When two-step thermal ALD of Rh on Rh(100), with a [RhCl(CO)2]2 dose followed by an O3 dose (doses: 10 Pa for 2 s then 100 Pa for 10 s, with 5 s purges) is calculated with a mean-field microkinetic model on optB88-vdW//rev-vdW-DF2 (worse than guessing on published processes) (remark: this model missed its lab check; the model has no sink for the precursor's carbon, so any that stays limits growth; saturation is unsure, as dense layers rebuild the surface; no growth of Rh, with solid RhO2 favoured; that may be false, as this functional puts deposition too far uphill), the net Rh growth per cycle (100 °C) is 0.00 atoms/nm².
We ran HSE06 on r2SCAN geometries on an O atom (bonded to 2 Ga and 1 Zn at 1.86 to 1.93 Å) in amorphous In-Ga-Zn-O (In:Ga:Zn = 1:1:2) (undefected host, quenched structure no. 8) (remark: such values missed their lab check; a learned potential made the glass) and found that its quadrupole coupling C_Q of ¹⁷O is 5.48 MHz.
We ran ωB97X-D3(BJ) on the precursor complex for gas-phase protolysis, NiCl2 + CH3CH(CH3)OH → Ni(CH3CH(CH3)O)Cl + HCl (triplet state) and found that its H-Cl distance (bond that the reaction forms) is 2.75 Å and its H-Cl Mayer bond order (bond that the reaction forms) is 0.03.
We ran harmonic transition-state theory on rev-vdW-DF2 on the forward step Ta(N(CH3)2)5(NH3)* → Ta(N(CH3)2)5(NH2)* + H* over ε-phase TaN(10-11), N-terminated (remark: this method missed its lab check on barriers; further bonds break past the saddle) and found that its log10 of the forward rate constant in s⁻¹ (200 °C) is 4.5, its log10 of the forward rate constant in s⁻¹ (300 °C) is 5.9, its log10 of the forward rate constant in s⁻¹ (400 °C) is 6.9 and its log10 of the backward rate constant in s⁻¹ (300 °C, per site at unit coverages) is -10.1.
When Bi on Si's site in Ti3SiC2 (P63/mmc) is calculated with PBEsol on r2SCAN geometries (remark: not checked against measurements), the solution energy (against bulk Bi and bulk Si) is 1.24 eV.
When CH3N(CH3)CH2CHNCH3 on the Al-terminated (10-11) surface of Ni2Al3 is calculated with detailed balance with unit sticking on rev-vdW-DF2 (remark: this method missed its lab check on binding energies), the log10 of the desorption rate constant in s⁻¹ (200 °C) is -11.8, the log10 of the desorption rate constant in s⁻¹ (300 °C) is -6.3 and the log10 of the desorption rate constant in s⁻¹ (400 °C) is -2.4.
We ran r2SCAN+rVV10 on the reaction Zn-O + H2 → Zn-H + H-O of one molecule with one Zn-O bond in a-InGaZnO4 (attack on Zn in one ZnO5 unit, breaking a representative 2.06 Å bond to O with 2 Zn and 2 In neighbors at 84°, 115° and 138° to that bond) (remark: not checked against measurements; a learned potential made the glass; the search is unsure in glasses with a metal) and found that its energy of the molecule beside the bond before it reacts (relative to the free gas and the empty glass) is 0.51 eV.
We ran r2SCAN on vacancy-assisted zinc migration in N2 Ta1 Ti1 (I4_1/amd) (ordered compound, not a random alloy, X_N–V_N pair (X = migrating atom)) (remark: this method missed its lab check) and found that its activation energy of diffusion at a fixed vacancy concentration is 2.34 eV.
When Zr diffusion along the coincidence interface of Cu(001) with TiN(001) (matched at 13:9 surface cells, rotated by 33.7°, TiN strained by 1.5% and 1.5%) is calculated with RPBE (remark: the same calculation in r2SCAN missed its lab check; an idealized interface; may depend on the cell's width), the migration barrier of the Zr interstitial or interstitialcy (along [110]) is 1.89 eV and the migration barrier of the Zr interstitial or interstitialcy (along [-110]) is 1.89 eV.
When the gas-phase protolysis NbF5 + PH3 → Nb(PH2)F4 + HF is calculated with ωB97X-D3(BJ), the Nb-P distance (new bond in the first product) is 2.48 Å, the Nb-P Mayer bond order (new bond in the first product) is 1.12, the Hirshfeld charge on the Nb in the first product is 0.99 e, the H-F distance (new bond in the second product) is 0.93 Å and the H-F Mayer bond order (new bond in the second product) is 0.97.
When the gas-phase proton-transfer reaction SiF3CH3 + HF → SiF4 + CH4 is calculated with CCSD(T)//ωB97X-D3(BJ) (remark: the same calculation in ωB97M-V missed its lab check on activation energies), the activation enthalpy at 298 K (from separated reactants, singlet path) is 156.9 kJ/mol.
We ran HSE06 on antisite silicon on the nitrogen sublattice neighboring a hydrogen interstitial defect (Si_N–H_i) in beta-silicon nitride (nitrogen site having 3 silicon neighbours, mean distance 1.74 Å, excess of spin-up over spin-down worth 1 μB at charge +1 and 0 μB at charge 0) (remark: one charge is never the lowest (negative U); from an extrapolated curve; such barriers missed their lab check, and real ones can be far lower) and found that its classical capture barrier from the configuration-coordinate curves (hole capture at charge 0) is 0.01 eV.
When a single C adatom on Ir(110) is calculated with PBEsol, the distance to the nearest Ir atom (at its lowest site) is 1.94 Å, the height above the clean surface's outermost atom (at its lowest site) is 0.32 Å, the Bader charge (at its lowest site) is -0.48 e and the magnitude of its Hirshfeld spin moment (at its lowest site) is 0.00 μB.
We ran LAK on r2SCAN geometries on an O atom (bonded to 1 Ga and 3 Zn; 2.75 Å from the defect) at interstitial H (charge -1; as H on metal; nearest metals In at 1.8 Å, Ga at 2.2 Å, Zn at 2.6 Å, Zn at 2.7 Å and Ga at 2.9 Å) in amorphous In-Ga-Zn-O (In:Ga:Zn = 5:1:6) (remark: such values missed their lab check; a learned potential made the glass; usually not the lowest form at this charge) and found that its quadrupole coupling C_Q of ¹⁷O is -2.21 MHz.
When copper diffusing interstitially in niobium disilicide (P6_222) is calculated with RPBE on r2SCAN geometries (remark: not checked against measurements), the migration barrier (along [100]) is 1.37 eV, the migration barrier (in all three dimensions) is 1.66 eV and the solution energy at the highest saddle (against bulk Cu) is 3.60 eV.
We ran HSE06 on Ba on Hf's site in monoclinic HfO2 (P21/c) (charge -1, spin 1/2, about C1 symmetry, nucleus: Ba with 8 O at 2.38 to 3.27 Å, part of the defect, 4.43 Å from the atom with the most spin) (remark: this charge is never the stable one) and found that its quadrupole coupling eQVzz/h of ¹³⁷Ba is -118 MHz, its field-gradient asymmetry η is 0.74, its net spin on the atom (in its Voronoi cell) is 0.023 electrons, its net s spin on the atom (in its PAW sphere) is 0.002 electrons, its net p spin on the atom (in its PAW sphere) is 0.016 electrons and its net d spin on the atom (in its PAW sphere) is 0.008 electrons.